First-principles data

MgB9N (0001) [R-3m]/NiF2 (101) [P4_2/mnm] by r2SCAN+rVV10 → W_sep 1.49 J m⁻², shortest interfacial contact distance 1.52 Å, interface dipole (ID) -1.10 eV